Calculated properties

HSE06 run on intermetallic MgAu4CuAl2(10-10) [R-3m, No. 166], d_slab = 3.9 Å finished: computed band gap = 0.00 eV
r²SCAN run on Ga4BNP4 [Cm, No. 8], neutral interstitial Ga, 30-atom supercell finished: largest displacement magnitude among host-lattice atoms = 1.428 Å
r2SCAN+rVV10 run on ordered In0.5Ga0.5As [R3, No. 146], neutral In vacancy (site 2 of 2), 32 atoms per supercell, pure elements as reference finished: energy of formation = 2.42 eV
rev-vdW-DF2 run on Pd2PtNiS8 [C2/m] finished: heat of formation = -0.35 eV/atom
PBEsol run on tantalum tungsten carbide Ta2W3C5 [P-6m2, No. 187], neutral Ta vacancy, 40-atom supercell finished: density of states N(E) averaged over approximately EF ± 0.4 eV = 0.365 states/eV per atom
r²SCAN run on SrTiF6 (strontium hexafluorotitanate), (110)-oriented film, thickness ≈ 9 Å, indices referred to the ordered cell, H substituted for the outermost F finished: highest spin moment of any atom = 0.059 Bohr magnetons
HSE06 run on Mg3V2O8 (magnesium orthovanadate) [R-3m, No. 166], (0001)-oriented surface, d_slab = 13.7 Å finished: computed Eg^dir = 2.937 eV [lab value: bulk Mg3V2O8 (Cmce): optical gap 3.85 eV (fundamental absorption boundary, optical absorption)]
r2SCAN+D3(BJ)-ATM run on tin selenide Sn3Se4 [C2/m, No. 12], (110)-oriented surface, d_slab = 7.6 Å finished: electron affinity χ = 4.52 eV
r²SCAN run on MgNiSi [Pnma], (010) surface, 4.0 Å film finished: electron work function = 3.74 eV
r²SCAN run on magnesium zinc selenide MgZn2Se3 [I-4m2, No. 119], (100)-oriented surface, d_slab = 6.1 Å finished: VBM depth below vacuum = 5.97 eV
PBEsol run on intermetallic Ti2Al [P-62m, No. 189], neutral Al vacancy, Al-rich limit, 36-atom supercell finished: energy of formation = 3.38 eV
vdW-DF-C09 run on TiRhCuSn [F-43m], neutral Cu vacancy, 32-atom cell, from the pure elements (remark: doubtful: it includes the strain energy of another functional's geometry) finished: energy of formation = -0.10 eV
MACE-MPA-0 (machine-learned potential) run on lanthanum titanium tin oxide LaTiSnO6 [I-4, No. 82] (remark: doubtful: the cell and its end members may not have kept one structure) finished: mixing enthalpy with respect to I-42m LaTi2O6 and I-42m LaSn2O6 = 8.631 meV per atom
PBEsol run on yttrium platinum silicide YPt2Si [Pnma, No. 62], (100)-oriented surface, d_slab = 3.6 Å finished: E_surf = 1.83 J/m²
WC run on potassium silver gold telluride K2AgAuTe2 [P-6m2, No. 187], (11-20)-oriented surface, d_slab = 9.4 Å (remark: doubtful: it includes the strain energy of another functional's geometry) finished: E_surf = 0.42 J/m²
PBEsol run on intermetallic Ti4In, (010)-oriented film, t_film ≈ 8 Å, surface ∥ parent {001}_tet, Tl replacing the outermost In finished: electron work function = 4.01 eV